crystal; case; functional; remark; one third of the trace of the 14N hyperfine tensor A, atom with the most spin, charge state +4 [MHz]
N substituting for O near the a-Al₂O₃/a-In₃GaZn₂O₈ interface; 6.9 Å into the amorphous In3GaZn2O8 from interface 1, at a site bonded to 1 Ga + 1 In + 2 Zn; HSE06; "one site in one model; its depth differs with its charge; this method missed its lab check"; 45.9